DFT results

compound & space group & case & theory & remark & result \\
\hline
SiC & P63mc & cleavage on the (10-11) plane, 4H polytype, cut between atomic planes 0.48 Å apart, with Si outermost on one side and C on the other & r²SCAN & - & traction (at a rigid opening of 0.15 Å) 34.8 GPa; traction (at a rigid opening of 0.3 Å) 53.6 GPa; traction (at a rigid opening of 0.45 Å) 62.5 GPa; traction (at a rigid opening of 0.6 Å) 65.1 GPa; traction (at a rigid opening of 0.8 Å) 62.6 GPa; traction (at a rigid opening of 1.05 Å) 49.9 GPa \\
a-HfO$_{2}$ with an OH site density of 6.7 sites/nm² & - & reaction O-H* + Hf(OtBu)4 → O-Hf(OtBu)3* + tBuOH (Hf(OtBu)4 = tetrakis(tert-butoxo)hafnium) at a full inhibitor layer of acetylacetone (enol) (bound by Hacac + OH* → C5H7O2* + H2O; 3.3 per nm²), less one molecule per cell,, 1.19 nm² surface unit cell & HSE06-D3(BJ)//r2SCAN+rVV10 & not checked against measurements; a surface atom is drawn up, over an unknown barrier; an unconfirmed saddle; one patch of a glass that a learned potential made & transition-state energy (relative to the separated reactants) 1.07 eV; shift of the transition-state energy by the inhibitor (inhibited less uninhibited surface, each at its best site) 3.20 eV \\